Simulation summary

ωB97M-V/SMD//B3LYP-D4 run on first intermediate in the aqueous cleavage of the In-O bond of In(OH)2(H2O)-OZn(OH)(H2O)2 (a cluster model of an oxide of In, Ga, Zn or Sn, such as IGZO or ITO) by oxalic acid, 3 further explicit waters, etchant at 1 mol/L, a path on which the metal first binds the new group; at this point: with the bond whole and a new group other than water on the metal finished: Wiberg bond order between the central In and the leaving O = 0.40, net atomic charge of the indium centre from intrinsic atomic orbitals = 1.53 e, charge of the departing O atom in the intrinsic atomic orbital basis = -1.01 e
DFT (LDA) run on AlN:B,Y (16.7 and 16.7 cat%, respectively), layered hexagonal structure with the layers fixed flat, stress-free, Al32B8Y8N48 SQS supercell, one configuration (remark: not checked against measurements) finished: ΔE relative to wurtzite = 256.3 meV per formula unit
LAK on r²SCAN geometries run on amorphous In-Zn mixed oxide with a molar In-to-Zn ratio of 1:5, O atom (of a hydroxyl; neighbours Zn at 2.01 Å (which has 4 O), Zn at 2.03 Å (4 O), Zn at 2.10 Å (4 O); H at 0.977 Å; 0.98 Å from the defect) at interstitial H (charge -1; as a hydroxyl; nearest metals In at 2.3 Å, Zn at 2.4 Å, Zn at 2.5 Å, Zn at 2.5 Å and Zn at 2.6 Å) (remark: such values missed their lab check; a learned potential made the glass; metals trap two of the electrons, and in HSE06 such forms are almost never as stable as charge +1) finished: C_Q(¹⁷O) = -5.83 MHz, electric field gradient asymmetry parameter = 0.09
DD-PBE0 on HSE06 geometries run on diamond cubic Si (space group Fd-3m), Sn on Si's site next to Zn on Si's site, charge -1, spin 1/2, about C3v symmetry, nucleus: Si with 4 Si at 2.35 to 2.36 Å, 3.91 Å from the atom with the most spin, mean of 3 alike finished: atomic spin population (Voronoi partitioning) = 0.029 electrons
DFT (r2SCAN) run on In2O3 in the amorphous phase, O atom (bonded to 4 In; 3.69 Å from the defect) at interstitial H (charge +1; as a hydroxyl; nearest metals In at 2.6 Å, In at 2.6 Å, In at 2.6 Å, In at 3.1 Å and In at 3.5 Å) (remark: not checked against measurements; a learned potential made the glass; without the cell's charged background, about 0.2 eV higher per unit of positive charge; with the core hole its sign may differ) finished: O 1s binding energy shift without final-state effects, relative to the O average in the defect-free film = 0.06 eV, initial-state O 1s core-level binding energy shift relative to the same atom in the defect-free structure = 0.10 eV
r²SCAN+rVV10//rev-vdW-DF2 run on the reaction CH3NHCH* → CH3NHC* + H* on Ni(111) (remark: not checked against measurements) finished: reaction energy for separately adsorbed reactants and products = -0.58 eV
DD-PBE0 run on a-In-Ga-Zn-O (In:Ga:Zn = 2:1:3) containing an H_i defect, average over sites (remark: a learned potential made the glass; not checked against measurements; in r2SCAN it would probably ionise first at some sites) finished: easiest single-hop barrier for hydrogen migration among the metal cations, charge state -1 = 0.79 eV
r²SCAN+rVV10 run on t-phase (P42/nmc) HfO2 with Y and Si dopants on 6.25% and 3.12% of the cation sites and compensating vacancies on 1.56% of the O sublattice, stress-free, Hf29Y2SiO63 SQS supercell, one configuration finished: Q_Bader(Y), mean = 2.27 e, Q_Bader(Hf), mean = 2.74 e, Q_Bader(Si), mean = 3.30 e, Q_Bader(O), mean = -1.38 e
ωB97X-D3(BJ) run on the gas-phase addition MoOCl3 + HCl → Mo(OH)Cl4 finished: H–Cl distance in the product (broken bond) = 4.03 Å, MBO of the broken H–Cl bond in the product = 0.00, d(Mo–Cl) of the new bond in the product = 2.22 Å, Mayer bond order of the new Mo-Cl bond in the product = 1.14, d(H–O) of the new bond in the product = 0.97 Å, Mayer bond order of the new H-O bond in the product = 0.92
dielectric-dependent range-separated hybrid r²SCAN run on Cu adatom on freestanding monolayer 1T-PtSe2 (remark: such values missed their lab check) finished: transition level ε(0/+1) measured from the VBM = 1.24 eV, transition level ε(0/+1) measured down from the CBM = 1.24 eV, position of the +1/0 defect transition level relative to E_vac = -5.21 eV, transition level ε(-1/0) measured from the VBM = 1.84 eV, transition level ε(-1/0) measured down from the CBM = 0.64 eV, position of the 0/-1 defect transition level relative to E_vac = -4.60 eV
RPBE//rev-vdW-DF2 run on reaction MoCp2* → Mo(cyclo[CCHCHCHCH])(Cp)* + H* on Mo(110) (remark: this method puts whole depositions too far uphill) finished: reaction energy for separately adsorbed reactants and products = -0.66 eV
ωB97M-V//ωB97X-D3(BJ) run on gaseous Hf(NMe2)3(OEt), name: tris(dimethylamido)(ethoxo)hafnium finished: N 2p contribution to the hole orbital after ionisation without geometry relaxation = 70 %, H 1s contribution to the hole orbital after ionisation without geometry relaxation = 18 %, Hf 5d contribution to the hole orbital after ionisation without geometry relaxation = 6 %, √⟨r²⟩ of the orbital emptied upon vertical ionization = 1.7 Å